amorphous In-Zn mixed oxide with a molar In-to-Zn ratio of 5:1, O atom (bonded to 4 In; 3.49 Å from the defect) at an O vacancy (charge 0; the missing O was bonded to 1 In and 2 Zn; nearest metals Zn at 1.6 Å, Zn at 1.6 Å, In at 1.8 Å, In at 3.1 Å and In at 3.6 Å) | LAK on r²SCAN geometries (remark: such values missed their lab check; a learned potential made the glass) | ¹⁷O C_Q: 2.74 MHz
amorphous In-Ga-Zn oxide (In:Ga:Zn = 1:3:2), O atom (bonded to 3 Ga; 2.77 Å from the defect) at interstitial H (charge -1; as H on metal; nearest metals Ga at 1.8 Å, In at 1.9 Å, Ga at 3.1 Å, Ga at 3.3 Å and Ga at 3.3 Å) | HSE06 on r²SCAN geometries (remark: such values missed their lab check; a learned potential made the glass; usually not the lowest form at this charge; includes a lasting rearrangement of the glass) | ¹⁷O C_Q: 6.51 MHz
amorphous Ga-Zn mixed oxide with a molar Ga-to-Zn ratio of 1:2, O atom (bonded to 1 Ga and 3 Zn; to 1 Ga and 2 Zn without the defect; 3.61 Å from the defect) at an O vacancy (charge +2; the missing O was bonded to 3 Zn; nearest metals Zn at 1.8 Å, Zn at 1.9 Å, Ga at 3.0 Å, Ga at 3.1 Å and Ga at 3.2 Å) | LAK on r²SCAN geometries (remark: such values missed their lab check; a learned potential made the glass; includes a lasting rearrangement of the glass) | ¹⁷O C_Q: 3.43 MHz
amorphous In-Zn oxide (In:Zn = 1:5), O atom (bonded to 5 Zn; to 4 Zn without the defect; 3.59 Å from the defect) at interstitial H (charge +1; as a hydroxyl; nearest metals Zn at 2.4 Å, Zn at 2.4 Å, Zn at 2.5 Å, Zn at 2.8 Å and Zn at 2.8 Å) | r2SCAN (remark: such values missed their lab check; a learned potential made the glass; the sign means little, as η is near 1) | ¹⁷O C_Q: -2.65 MHz | electric-field-gradient (EFG) asymmetry η: 0.97